Formula & Space group & Case & Method & Remark & Result \\
\hline
MnCo4Ni3 & P-4m2 & - & RPBE & - & net magnetization 1.39 Bohr magnetons per atom \\
Al1 Ga3 P4 & Cm & under biaxial strain of +2% in the (010) plane, other dimensions fixed & DFT-PBEsol & doubtful & electron band mass 0.35 m₀ \\
CsCl-type nickel monosilicide & - & - & DFT-PBEsol & doubtful: it includes the strain energy of another functional's geometry & ΔE relative to Pnma 212.2 meV/atom \\
Li4 O6 Sb1 Ta1 & C2 & - & DFT-r2SCAN & doubtful: it includes the strain energy of another functional's geometry & E$_{form}$ -2.27 eV atom⁻¹ \\